Calculated properties

When iron indium sulfide (space group I-4) (-1.5% biaxial strain in the (110) plane) is calculated with DFT (r2SCAN), the cell volume per atom is 23.9 Å³ per atom.
When GaRh₂Mn (space group Fm-3m) (spins parallel) is calculated with DFT-LDA, the maximum spin magnetic moment on a single atom is 3.300 μ_B.
We ran EV93 on C₄H₄O₂ (space group P2₁) and found that its calculated E_gap is 3.75 eV.
We ran PET-OMat-S (machine-learned potential) on Zn₂GeSiAs₄ (space group P1) and found that its Voigt–Reuss–Hill shear modulus is 34.45 GPa, its modulus of elasticity (Hill average) is 86.62 GPa, its ν (Hill average) is 0.257, its polycrystalline longitudinal elastic wave velocity vl is 4.696 km s⁻¹, its speed of sound (shear waves, polycrystal) is 2.684 km s⁻¹ and its elastic Debye temperature θD is 312.0 K.